We ran PBEsol on MgZnS2 [I-42d] (at 2 GPa) and found that its lowest ω_opt(Γ) (< 0 if imaginary) is 93.39 cm^-1, its mean clamped-ion dielectric constant is 5.017, its long-wavelength index of refraction (isotropic average) is 2.240 and its signed birefringence (n_ε − n_ω) is 0.017.
When GaInAuCa [C2/m] (3 GPa) is calculated with PET-OMat-S (machine-learned potential), the lowest ω_opt(Γ) (< 0 if imaginary) is 61.21 cm^-1.
When ordered In0.5Ga0.5Y2N3 [Cm] is calculated with r2SCAN, the lowest ω_opt(Γ) (< 0 if imaginary) is 88.09 cm^-1, the mean clamped-ion dielectric constant is 6.389 and the long-wavelength index of refraction (isotropic average) is 2.528.
We ran rev-vdW-DF2 on 2H-tantalum diselenide [P6_3/mmc] (uniaxially strained by +1.6% along [1-100]) and found that its lowest ω_opt(Γ) (< 0 if imaginary) is 14.47 cm^-1.
We ran r2SCAN on Be3CdTe4 [R3m] and found that its lowest ω_opt(Γ) (< 0 if imaginary) is 33.82 cm^-1, its mean clamped-ion dielectric constant is 7.126, its long-wavelength index of refraction (isotropic average) is 2.669 and its signed birefringence (n_ε − n_ω) is 0.074.
We ran PBEsol on Ca2BaBr6 [P-31m] (uniaxially strained by +1.2% along [0001]) and found that its lowest ω_opt(Γ) (< 0 if imaginary) is 21.75 cm^-1.
When Sc2CuO [R3m] ((0001)-plane biaxial strain: -3%) is calculated with PBEsol, the lowest ω_opt(Γ) (< 0 if imaginary) is 131.1 cm^-1.
When silver zinc phosphate (AgZnPO4) [I-4] is calculated with HSE06, the lowest ω_opt(Γ) (< 0 if imaginary) is 74.15 cm^-1.